First-principles data

Formula & Case & Theory & Remark & ⁴⁷Ti anisotropic hyperfine coupling b (A∥ = a + 2b) [MHz] \\
\hline
magnesium oxide (MgO) & Ti-Al pair ($\mathrm{Ti_{Mg}}$–$\mathrm{Al_{Mg}}$), charge +1, spin 1, about C2v symmetry, nucleus: Ti with 6 O at 2.14 to 2.17 Å, part of the defect and with the most spin & PBEsol on HSE06 geometries & transition-metal guests' couplings missed their lab check; the orbital term is left out, and may be large & -5.95 \\